formula & symmetry & case & method & result \\
\hline
cubic C1 Ge3 Si4 & P-43m & +2% strain applied along the [111] axis & PBE & density of states within about 0.2 eV of the Fermi level 0.062 states/eV per atom; energy relative to the unstrained cell 4.057 meV/atom; uniaxial stress, positive in tension 3.542 GPa \\
hexagonal Al1 C2 Sn1 Ti4 & P-6m2 & +2.25% shear deformation between [11-20] and [0001] & LAK & density of states within about 0.2 eV of the Fermi level 0.321 states/eV per atom \\